Computed values

Crystal  Case  Theory  Remark  Result
SiCl4 adsorbed on hydroxylated MgO(111), with 13.1 bridging OH per nm²  coverage 1.09 per nm², intact  HSE06-D3//r2SCAN+rVV10  not checked against measurements; a bond of the surface opens  adsorption energy E<sub>ads</sub> (negative = exothermic) -1.05 eV
WCl<sub>5</sub> on Si(100)-(2×1) with each dimer atom capped by a single Cl  coverage 0.85 × 10¹⁴ cm⁻², molecular state  RPBE-D3//r2SCAN+rVV10  not checked against measurements  adsorption energy E<sub>ads</sub> (negative = exothermic) -0.38 eV
Ti(NMe2)4 adsorbed on bare anatase TiO2(101)  coverage 0.52 × 10¹⁴ cm⁻², molecular state  r2SCAN+rVV10  not checked against measurements; partly dissociated, with a bond stretched by over 18%; at best metastable, as a reacted form is lower in r2SCAN+rVV10  adsorption energy E<sub>ads</sub> (negative = exothermic) -2.13 eV
NH<sub>3</sub> on fluorinated r-GeO<sub>2</sub>(110) with terminal and bridging F densities of 5.6 and 5.6 nm⁻²  coverage 0.93 × 10¹⁴ cm⁻², molecular state  ωB97M-V//r2SCAN+rVV10  not checked against measurements; depends on the slab's thickness  adsorption energy E<sub>ads</sub> (negative = exothermic) -0.34 eV
GaMe3 adsorbed on bare monoclinic HfO2(001)  coverage 0.95 × 10¹⁴ cm⁻², molecular state  rev-vdW-DF2//r2SCAN+rVV10  not checked against measurements; the surface is metastable, as it has a lower form  adsorption energy E<sub>ads</sub> (negative = exothermic) -1.22 eV
MoF<sub>6</sub> on a-Si<sub>3</sub>N<sub>4</sub> with 4.3 NH<sub>2</sub> and 4.3 NH per nm²  coverage 0.86 × 10¹⁴ cm⁻², molecular state  RPBE-D3//r2SCAN+rVV10  not checked against measurements; the gap nearly closes, so it's sensitive to the cell and method; one small patch, and a learned potential made the glass; the surface is metastable, as it has a lower form; at best metastable, as a reacted form is lower in r2SCAN+rVV10  adsorption energy E<sub>ads</sub> (negative = exothermic) -0.83 eV
SiHMe3 adsorbed on fluorinated β-Ga2O3(010), with 2.9 terminal F and 8.7 bridging F per nm²  coverage 0.73 per nm², intact  r2SCAN+rVV10  not checked against measurements; the surface is metastable, as it has a lower form; at best metastable, as a reacted form is lower in r2SCAN+rVV10  adsorption energy E<sub>ads</sub> (negative = exothermic) -1.20 eV
benzotriazole adsorbed on amorphous SiO2 with 4.1 Si-CH3 per nm²  coverage 0.69 per nm², intact  RPBE-D3//r2SCAN+rVV10  not checked against measurements; one small patch, and a learned potential made the glass  adsorption energy E<sub>ads</sub> (negative = exothermic) -0.74 eV
MoO<sub>2</sub>Cl<sub>2</sub> adsorbed on the bare (110) facet of Mo  coverage 0.89 × 10¹⁴ cm⁻², molecular state  rev-vdW-DF2  the same calculation in r2SCAN+rVV10 missed its lab check; partly dissociated, with a bond stretched by over 18%; at best metastable, as a reacted form is lower in r2SCAN+rVV10  adsorption energy E<sub>ads</sub> (negative = exothermic) -4.55 eV
CH<sub>3</sub>C(CH<sub>3</sub>)O adsorbed on the Ir (111) facet  -  optB88-vdW//rev-vdW-DF2  the same calculation in rev-vdW-DF2 missed its lab check  E<sub>ads</sub> (negative if bound) -0.81 eV; E<sub>f</sub> [CH<sub>4</sub>(g)/H<sub>2</sub>O(g)/H<sub>2</sub>(g) reference] 2.00 eV
Ru(tmm)(CO)3 adsorbed on Ru(0001) precovered with 7.5 NH per nm²  1.59 nm² cell, tmm: trimethylenemethane  r2SCAN+rVV10//rev-vdW-DF2  the same calculation in rev-vdW-DF2 missed its lab check on clean surfaces  E<sub>ads</sub> (negative if bound) -3.32 eV
atomic F adsorbed on bare cubic TaN(100), distorted  θ = 0.65 nm⁻²  RPBE  the same calculation in r2SCAN+rVV10 missed its lab check; distant slab atoms move, so it may depend on the cell's size; the thin slab distorts; the surface is metastable, as it has a lower form  adsorption energy E<sub>ads</sub> (negative = exothermic) -5.51 eV; ΔE<sub>ads</sub> relative to ½ F<sub>2</sub>(g) -4.53 eV
dicobalt hexacarbonyl tert-butylacetylene adsorbed on amorphous Al2O3 with 7.2 OH per nm²  coverage 0.45 × 10¹⁴ cm⁻², molecular state  r2SCAN+rVV10  not checked against measurements; one small patch, and a learned potential made the glass; the surface is metastable, as it has a lower form  adsorption energy E<sub>ads</sub> (negative = exothermic) -1.13 eV
Ti(NMe2)4 adsorbed on hydroxylated monoclinic ZrO2(-111), with 4.5 bridging OH per nm²  coverage 0.75 × 10¹⁴ cm⁻², molecular state  ωB97M-V//r2SCAN+rVV10  not checked against measurements; a bond of the surface opens  adsorption energy E<sub>ads</sub> (negative = exothermic) -1.80 eV
CF<sub>2</sub> on Si<sub>0.5</sub>Ge<sub>0.5</sub>(100) whose Si–Ge dimers carry OH on Si and H on Ge, alternating sides along the row  coverage 0.82 × 10¹⁴ cm⁻², molecular state  r2SCAN+rVV10  not checked against measurements; one random arrangement of the alloy; at best metastable, as a reacted form is lower in r2SCAN+rVV10  adsorption energy E<sub>ads</sub> (negative = exothermic) -0.56 eV
CF<sub>4</sub> adsorbed on the W(110)(2×1)-O surface with O in threefold hollows at 1/2 ML  coverage 0.88 × 10¹⁴ cm⁻², molecular state  r2SCAN+rVV10  not checked against measurements  adsorption energy E<sub>ads</sub> (negative = exothermic) -0.26 eV